Computed values

Q: What does HSE12s give for half-Heusler ErNiSb (space group F-43m) (+2% biaxial strain in the (110) plane)?
A: The theoretical energy band gap is 0.00 eV.

Q: What does LDA give for SrMoPO2 (space group P4/mmm) (at 4 GPa)?
A: The N(E) within ~0.2 eV of EF is 0.304 states/eV per atom.

Task: estimate the r²SCAN result for TiMnCrO6 (space group P312) (remark: not the ground state).
Answer: spin polarization near the Fermi level 100 % and largest local spin magnetic moment μ_spin 2.783 μB

Q: What does BEEF-vdW give for PtSbS (space group P213)?
A: The N(E) within ~0.4 eV of EF is 0.434 states/eV per atom.